Calculated properties

| compound | system | functional | remark | E$_{max}$(proposed path) − E(gas-phase reactant) [eV] |
|---|---|---|---|---|
| the reaction O2* → 2 O* on Ru(0001) precovered with 5.9 O per nm² | 1.02 nm² cell | r2SCAN+rVV10//rev-vdW-DF2 | the same calculation in rev-vdW-DF2 missed its lab check on clean surfaces' barriers; any barrier to entering the layer is left out; no saddle, as the path falls straight to the products | -1.87 |
| dissociation of adsorbed SiH$_2$Cl$_2$ into SiHCl$_2$* and H* on Si-terminated C54 TiSi$_2$(111) | - | RPBE//rev-vdW-DF2 | no saddle, as the path falls straight to the products; the top lies below the separated reactants or products | 0.23 |
| the reaction Br2* → 2 Br* on Mo/Si-terminated tetragonal MoSi2(110) | - | optB88-vdW//rev-vdW-DF2 | the same calculation in rev-vdW-DF2 missed its lab check; no saddle, as the path falls straight to the products; a reactant or product has no intact minimum | -3.48 |
| the reaction MoOCl4* → MoCl4* + O* on Mo(110) precovered with 10.7 H per nm² | 1.12 nm² cell | rev-vdW-DF2 | this method missed its lab check on clean surfaces' barriers; the layer rearranges into a higher form than its reference, and a lower one may exist; no saddle, as the path falls straight to the products | -4.26 |
| Si$_3$H$_8$* → SiH$_3$SiHSiH$_3$* + H* on Co/Si-terminated CoSi(100) | - | rev-vdW-DF2 | this method missed its lab check; it probably has a faster way to split; no saddle was found on the path | -3.18 |
| the reaction I2* → 2 I* on Al/Ir-terminated IrAl(110) | - | optB88-vdW//rev-vdW-DF2 | the same calculation in rev-vdW-DF2 missed its lab check; no saddle, as the path falls straight to the products; a reactant or product has no intact minimum | -1.16 |
| scission of surface-bound Zn(C$_2$H$_5$)F into surface-bound ZnF and C$_2$H$_5$ on W(110) | - | r2SCAN+rVV10//rev-vdW-DF2 | the same calculation in rev-vdW-DF2 missed its lab check; no saddle, as the path falls straight to the products; further bonds break past the saddle; the top lies below the separated reactants or products | -2.50 |
| reaction RhCp(CO)2* → Rh(CO)2* + (Cp)* on Rh(211) | - | RPBE//rev-vdW-DF2 | it probably has a faster way to split; no saddle was found on the path | -2.43 |
| reaction Al(CH3CH(CH2)CH3)2(CH2CHCH2)* → Al(CH3CH(CH2)CH3)2* + CH2CHCH2* on Al/Co-terminated CoAl(110) | - | RPBE//rev-vdW-DF2 | no saddle, as the path falls straight to the products; the top lies below the separated reactants or products | -0.96 |
| reaction O2* → 2 O* on Mo/N-terminated β-Mo2N(001) | - | optB88-vdW//rev-vdW-DF2 | the same calculation in rev-vdW-DF2 missed its lab check; it probably has a faster way to split; no saddle, as the path falls straight to the products; a reactant or product has no intact minimum | -3.07 |
| reaction Al(CH3CH(CH2)CH3)3* → Al(CH3CH(CH2)CH3)2* + CH3CH(CH2)CH3* on Al-terminated θ-CuAl2(001) precovered with 2.7 CH3CH(CH2)CH3 per nm² | surface cell area 1.83 nm² | r2SCAN+rVV10//rev-vdW-DF2 | the same calculation in rev-vdW-DF2 missed its lab check on clean surfaces' barriers; the layer rearranges into a higher form than its reference, and a lower one may exist; the search may have missed a lower arrangement of the layer; no saddle, as the path falls straight to the products | -1.12 |
| reaction O2* → 2 O* on Al-terminated RuAl(100) precovered with 16.7 O per nm² | surface cell area 1.07 nm² | rev-vdW-DF2 | this method missed its lab check on clean surfaces' barriers; the layer has a lower arrangement that the search missed; the barrier may be too high, as the path starts above the reactants' lowest state; the surface itself rearranges; counts from the reactant's rearranged layer; the top may be too high, as its layer is in a higher form than the reactant's; any barrier to entering the layer is left out; no saddle was found on the path | -2.35 |